Simulation summary

low-density a-InGaZnO$_4$ model with ρ = 5.24 g·cm⁻³, O atom (bonded to 1 In and 2 Ga; 3.56 Å from the defect) at interstitial H (charge +1; as a hydroxyl; nearest metals In at 2.8 Å, Zn at 2.9 Å, In at 3.0 Å, Zn at 3.0 Å and In at 3.1 Å) by r2SCAN (remark: not checked against measurements; a learned potential made the glass; includes a lasting rearrangement of the glass; without the cell's charged background, about 0.2 eV higher per unit of positive charge; with the core hole its sign may differ) -> initial-state O 1s binding-energy shift (relative to its element's mean in the defect-free film) 0.00 eV, initial-state O 1s binding-energy shift (relative to the same atom without the defect) -0.04 eV